First-principles data

V3AsN (space group Cmcm); r²SCAN; energy of formation: -0.86 eV per atom
polar orthorhombic hafnium oxide (space group Pca2_1), defect pair of a F-on-O substitution and a native O interstitial; r²SCAN (remark: the host may rearrange around F_O–O_i(+1)); binding energy (positive if they attract) (F_O(+1) + O_i(0) → F_O–O_i(+1)): 0.15 eV
cubic ruthenium diselenide, Sb-on-Se substitution, at the chemical potential limit most favorable to the defect; r2SCAN with HSE06 band edges; formation energy with Fermi level at valence band top (charge 0): 2.01 eV; formation energy with Fermi level at valence band top (charge -1): 2.05 eV
Al6Ge5 (space group R-3c), B-on-Ge substitution, 18e site at (0.35, 0, 0.25), most favorable growth conditions for the defect; r2SCAN with HSE06 band edges; formation energy with Fermi level at valence band top (charge 0): 1.04 eV; formation energy with Fermi level at valence band top (charge -1): 1.04 eV